At the SevenNet-0 (machine-learned potential) level, Hg4MgSe2Te3 [I-4m2] shows a bulk modulus of 36 GPa.
At the PBEsol level, Al2ZnMo [I-4m2] shows a bulk modulus of 150 GPa.
At the PET-OMAD-S (machine-learned potential) level, Cd3MgS3Se [Cm] shows a bulk modulus of 57 GPa.
According to HSE06, Cu2Ag2CaSrSi4 [C222] has a bulk modulus of 82 GPa.